Computed values

As5P3 (space group P1, No. 1) was studied in PBEsol+D3(BJ) (remark: doubtful: it includes the strain energy of another functional's geometry), where its mixing energy relative to P and As in the Cmce structure equals 35.73 meV per atom.